Calculated properties

Q: What does HSE06 ΔSCF on r2SCAN+rVV10 geometries give for a Cl atom (in Cl2Hf; bonded to Hf, and to Hf of the surface) of the adsorbed product of the step HfCl3* → HfCl2* + Cl* (earlier: HfCl4 dissociates at its bond to Cl) on HfO2(-111) (monoclinic, clean surface) (at a coverage of 0.76/nm²) (remark: its lab check passed, but had no case like this; the product may have lower forms)?
A: The core-level Cl 2p3/2 binding energy (from the vacuum level of the adsorbate-free surface, calibrated to one measured line) is 203.77 eV.